DFT results

formula & space group & method & result \\
\hline
ErPdGe & Imm2 & PBE & calculated density 9.91 g/cm^3; energy relative to the most stable decomposition products 19 meV atom⁻¹; N(E$_F$) 0.59 per eV per atom \\
Cs3CoI5 & P63mc & PBE & calculated density 3.42 g/cm^3; energy relative to the most stable decomposition products 26 meV atom⁻¹; cohesive energy 2.60 eV/atom \\